[DFT-LDA] AlGa2InSb4(11-20) (P3m1), 4.4-Å-thick slab: ionization potential = 5.30 eV
[DFT (PBEsol)] HfN2Zr (P-6m2): bulk modulus = 274 GPa
[PET-OMAD-S (machine-learned potential)] Pb3Sn (P3m1): bulk modulus = 31 GPa
[PET-OMat-S (machine-learned potential)] GaInN2 (Cm): volume = 13.8 Å³ per atom
[DFT (PBE)] Cd4ClIP6 (C2): energy of formation = -0.32 eV per atom
[r2SCAN meta-GGA] B20 PtAl (P213), neutral B interstitial, 32-atom cell: largest shift of a host atom = 0.309 Å
[DFT (PBEsol)] GaB5As6 (Cm), Ge substituting for As (site 5 of 6), 1 in 18: calculated widest gap near the Fermi level = 0.418 eV, calculated gap between filled and empty levels = 0.000 eV
[PET-MAD-S 1.6 (machine-learned potential)] HfN6NbTi2Zr2 (Amm2): shear modulus (Hill average) = 113.3 GPa, Young's modulus (Hill average) = 290.7 GPa, highest zone-centre vibration of the computed cell = 612.2 cm⁻¹, energy of mixing from HfZrTiN3 and NbZrTiN3 in the I4mm structure = 2.535 meV/atom
[rVV10] GaGe2SbTe5 (P3m1), neutral F interstitial, 36-atom cell, from the pure elements: defect formation energy = -2.45 eV
[DFT (PBEsol)] HfZrSnGeO8 (Pm): hole mass (harmonic mean over directions) = 1.729 m_e, shear modulus (Hill average) = 100.9 GPa, Young's modulus (Hill average) = 261.6 GPa, highest zone-centre vibration of the computed cell = 779.5 cm⁻¹, energy of mixing from HfSn2GeO8 and HfZr2GeO8 in the P2/m structure = -0.755 meV/atom, Poisson's ratio (Hill average) = 0.296
[PBEsol+D3(BJ)] Bi2Ca(001) (Cmcm), 9.1-Å-thick slab (remark: doubtful: it includes the strain energy of another functional's geometry): surface energy = 0.95 J/m²
[DFT-LDA] PbCaRu2O6 (I-42m): net moment = 0.23 μB per atom
[DFT (PBEsol)] AsIn4PSb2 (Pm): calculated band gap = 0.00 eV
[PET-OMAD-S (machine-learned potential)] CSi3Ti5 (P63/mcm), Zr_Ti (8-fold site), sublattice concentration 1/20: substitution energy = 0.56 eV
[PBE+D3(BJ)] MoNbS2Se2 (P-6m2), Sb_Nb, sublattice concentration 1/4: substitution energy = 4.32 eV
[DFT (PBEsol)] Co2Fe2NiPt(010) (Amm2), 7.3-Å-thick slab: work function = 4.82 eV
[DFT (PBE)] wurtzite SeZn (P63mc), biaxially strained by +2% in the (0001) plane: calculated widest gap near the Fermi level = 1.078 eV, calculated gap between filled and empty levels = 1.078 eV [experimental value: unstrained SeZn (wurtzite, P63mc): band gap 2.8 eV]
[GFN1-xTB (tight binding)] GeHfN8Si4 (Pm): bulk modulus = 125 GPa
[r2SCAN meta-GGA] Al11La3 (C2/m), neutral v_La (site 2 of 2), 28-site supercell: mean outward shift of the defect site's first shell of neighbours = -0.042 Å, largest shift of a host atom = 0.108 Å
[DFT (PBE)] BCo2(101) (I4/mcm), 4.8-Å-thick slab: mean distance to the nearest neighbour = 2.065 Å, distance between the film's outermost nuclei = 3.551 Å, shortest distance between two atoms = 2.046 Å
[rSCAN] rocksalt AsIn(001) (Fm-3m), 11.3-Å-thick slab: work function = 4.71 eV [experimental value: AsIn (zincblende, F-43m): work function 4.55 eV]
[RPBE] CoAl2 (P2/m), (001) surface, 19.0 Å film: calculated band gap = 0.00 eV
[PET-OMat-S (machine-learned potential)] Ge3N8Si3 (C2), Ga_Ge (site 1 of 2), sublattice concentration 1/6: substitution energy = 0.41 eV
[MACE-MPA-0 (machine-learned potential)] rocksalt PbSe, neutral v_Se, 32-atom supercell, Pb-rich conditions: defect formation energy = 0.85 eV